| crystal | space group | functional | efficiency η of a metalens zone (λ = 532 nm) [%] |
|---|---|---|---|
| TiSi15C16 | #156 | Meep, on r²SCAN with the gap of HSE06 | 72 |
| ThLa2O4Te | #123 | Meep, on r²SCAN+rVV10 with the gap of HSE06 | 62 |
| CS2 | #122 | Meep, on r²SCAN with the gap of HSE06 | 74 |
| TiLa3N4F | #140 | Meep, on r²SCAN with the gap of HSE06 | 75 |
| TaTiSbO6 | #5 | Meep, on r²SCAN with the gap of HSE06 | 52 |
| NbTaTiO4N2 | #2 | Meep, on r²SCAN with the gap of HSE06 | 80 |
| spinel Al2CdS4 | - | Meep, on r²SCAN with the gap of HSE06 | 59 |
| TiS2 | I-42d | Meep, on r²SCAN with the gap of HSE06 | 79 |